DFT results

hybrid DFT (HSE06) gives the Al_Si–H_i center in 4H-CSi (4H polytype, charge -1, spin 1/2, on the quasi-cubic site of Si, about Cs symmetry, nucleus: Si with 4 C at 1.88 to 1.89 Å, 3.98 Å from the atom with the most spin) (remark: this charge is never the stable one) a net spin on the atom (in its Voronoi cell) of 0.015 electrons, a net s spin on the atom (in its PAW sphere) of 0.003 electrons, a net p spin on the atom (in its PAW sphere) of 0.008 electrons and a net d spin on the atom (in its PAW sphere) of 0.001 electrons.
r2SCAN on HSE06 geometries gives the V_O defect in alpha-quartz O2Si [#154] (charge -1, spin 1/2, about C1 symmetry, nucleus: Si with 3 O at 1.66 to 1.70 Å and 1 Si at 2.43 Å, 2.43 Å from the atom with the most spin) (remark: a lower, rearranged state exists) a net spin on the atom (in its Voronoi cell) of 0.288 electrons.
r2SCAN on HSE06 geometries gives the V_In defect in InP (charge -2, spin 1/2, about C3v symmetry, nucleus: P with 4 In at 2.56 to 2.58 Å, 4.08 Å from the atom with the most spin, mean of 3 alike) a net spin on the atom (in its Voronoi cell) of 0.042 electrons.
hybrid DFT (HSE06) gives the C_i–N_i center in Si (charge 0, spin 1/2, about Cs symmetry, nucleus: Si with 1 N at 1.74 Å, 1 C at 1.84 Å and 3 Si at 2.32 to 2.50 Å, 1.84 Å from the atom with the most spin, mean of 2 alike) a net spin on the atom (in its Voronoi cell) of 0.013 electrons, a net s spin on the atom (in its PAW sphere) of -0.004 electrons, a net p spin on the atom (in its PAW sphere) of -0.011 electrons and a net d spin on the atom (in its PAW sphere) of 0.014 electrons.
r2SCAN on HSE06 geometries predicts that the La_Hf–V_O center in monoclinic HfO2 [#14] (charge -2, spin 1/2, on the O site with 3 Hf at a mean 2.08 Å, about C1 symmetry, nucleus: Hf with 6 O at 2.03 to 2.31 Å, 3.24 Å from the atom with the most spin) has a net spin on the atom (in its Voronoi cell) of 0.012 electrons.
PBEsol on HSE06 geometries predicts that a vacancy of In in bixbyite In2O3 [Ia-3] (charge +2, spin 3/2, on the In site with 6 O at a mean 2.19 Å, about C2 symmetry, nucleus: In with 6 O at 2.15 to 2.24 Å, 4.79 Å from the atom with the most spin) (remark: a lower, rearranged state exists; the state is in doubt; the ground state is unsure; not a gapped ground state in this method) has a net spin on the atom (in its Voronoi cell) of 0.000 electrons.
DD-PBE0 on HSE06 geometries predicts that the V_Sn defect in rutile O2Sn (charge -3, spin 1/2, about C1 symmetry, nucleus: Sn with 6 O at 1.93 to 2.12 Å, 2.1 Å from the atom with the most spin) has a net spin on the atom (in its Voronoi cell) of -0.005 electrons.
PBEsol on HSE06 geometries predicts that P on Ge's site next to a vacancy of Si in zinc-blende SiGe [F-43m] (an ordered alloy, charge 0, spin 1/2, about Cs symmetry, nucleus: Si with 4 Ge at 2.39 to 2.43 Å, 5.91 Å from the atom with the most spin, mean of 2 alike) has a net spin on the atom (in its Voronoi cell) of 0.030 electrons.
DD-PBE0 on HSE06 geometries gives a vacancy of Hf next to a vacancy of O in HfZrO4 [Pc] (polar orthorhombic phase, Hf and Zr in alternate (001) planes, charge -3, spin 1/2, on the O site with 2 Hf and 1 Zr at a mean 2.11 Å, about C1 symmetry, nucleus: Zr with 7 O at 2.04 to 2.28 Å, 3.55 Å from the atom with the most spin) a net spin on the atom (in its Voronoi cell) of 0.012 electrons.
r2SCAN on HSE06 geometries predicts that the Mn_Si defect in β-N4Si3 (charge +1, spin 1, about Cs symmetry, nucleus: Si with 4 N at 1.72 to 1.77 Å, 3.11 Å from the atom with the most spin, mean of 2 alike) has a net spin on the atom (in its Voronoi cell) of 0.008 electrons.
DD-PBE0 on HSE06 geometries gives F on O's site next to a vacancy of O in monoclinic ZrO2 [P21/c] (charge 0, spin 1/2, on the O site with 4 Zr at a mean 2.21 Å and the O site with 3 Zr at a mean 2.09 Å, about C1 symmetry, nucleus: Zr with 6 O at 2.04 to 2.31 Å, 3.33 Å from the atom with the most spin) a net spin on the atom (in its Voronoi cell) of 0.056 electrons.
hybrid DFT (HSE06) predicts that the Cu_Zn–N_O center in OZn (charge 0, spin 1, about C1 symmetry, nucleus: Cu with 1 N at 1.82 Å and 3 O at 1.98 to 2.02 Å, part of the defect and with the most spin) has a net spin on the atom (in its Voronoi cell) of 0.784 electrons, a net s spin on the atom (in its PAW sphere) of 0.008 electrons, a net p spin on the atom (in its PAW sphere) of 0.016 electrons and a net d spin on the atom (in its PAW sphere) of 0.742 electrons.